{"formula": "TiN(001)/a-Ta2O5/TiN(001) stack with 5.2 extra O atoms per nm²", "case": "Ta atom (bonded to 1 N at 1.88 Å and 4 O at 1.90 to 2.04 Å; bonded to the added N; 3.8 Å into the amorphous Ta2O5 from the electrode's outer plane) at N on O's site (2.0 Å into the amorphous Ta2O5 from the electrode's outer plane) in a stack", "xc": "r²SCAN ΔSCF", "remark": "atoms' shifts narrowly missed their lab check; one small model of the interface; the oxide's binding energies are probably too high", "Ta 4f XPS binding energy difference (solid vs. Fermi level minus gas-phase TaF5 vs. vacuum level) [eV]": -10.72}